Simulation summary

At the DFT-HSE06 level, an O atom (bonded to 2 Si at 1.62 to 1.64 Å with an angle of 138°; 2.7 Å from the defect's centre; 0.5 Å into the Si from the interface) at interstitial H (charge +1; 2.5 Å into the Si from the interface) in a stack of SiO2 on (001) silicon (model 2) (remark: one small model of the interface) shows an IAO atomic charge of oxygen in the electronic ground state of -0.88 e.